## 4H-SiC [P63mc], Cd on Si's site, 4H polytype, charge +1, spin 3/2, on the hexagonal site of Si, about C3v symmetry, nucleus: C with 4 Si at 1.88 to 1.89 Å, 2.88 Å from the atom with the most spin, mean of 6 alike
HSE06 results
isotropic ¹³C hyperfine coupling constant: 3.61 MHz
dipolar ¹³C hyperfine coupling constant T (A∥ = a_iso + 2T): 2.20 MHz
atomic spin population (Voronoi partitioning): 0.058 electrons
s-orbital spin population in the atom's PAW sphere: 0.003 electrons
spin-up minus spin-down p occupation in the atom's PAW sphere: 0.036 electrons

## cubic diamond (C), B–Be defect pair (BC–BeC), charge 0, spin 1/2, about Cs symmetry, nucleus: C with 4 C at 1.53 to 1.56 Å, 2.43 Å from the atom with the most spin
HSE06 results
remark: probably depends on the cell's size
isotropic ¹³C hyperfine coupling constant: 12.2 MHz
dipolar ¹³C hyperfine coupling constant T (A∥ = a_iso + 2T): 4.74 MHz
atomic spin population (Voronoi partitioning): 0.033 electrons
s-orbital spin population in the atom's PAW sphere: 0.002 electrons
spin-up minus spin-down p occupation in the atom's PAW sphere: 0.024 electrons